Within G0W0@ωB97X-D3(BJ)//ωB97X-D3(BJ), gaseous MoCp2(OMe)2 (name: bis(cyclopentadienyl)dimethoxomolybdenum) (remark: not checked against measurements) is found to have an EB of occupied level 13 (numbered from the HOMO, degenerate levels grouped) of 13.8 eV, an EB of occupied level 14 (numbered from the HOMO, degenerate levels grouped) of 14.2 eV, an EB of occupied level 15 (numbered from the HOMO, degenerate levels grouped) of 14.5 eV, an EB of occupied level 16 (numbered from the HOMO, degenerate levels grouped) of 17.8 eV, an EB of occupied level 17 (numbered from the HOMO, degenerate levels grouped) of 18.1 eV and an EB of occupied level 18 (numbered from the HOMO, degenerate levels grouped) of 18.6 eV.
Within r2SCAN+rVV10 on r2SCAN geometries, one impact of a neutral 25 eV Kr atom on F-bearing amorphous SiO2, rearranged (incident along the surface normal, aim point 0.1 Å from the topmost Si, trajectory 0.89 Å from F (0.8 Å above the top) and 0.10 Å from Si (0.4 Å below the top), T = 0 K, at peak force on the projectile) (remark: not checked against measurements; one trajectory, not a mean; a learned potential made the glass) is found to have a potential energy with respect to the substrate at rest and the projectile at infinite separation of 10.92 eV.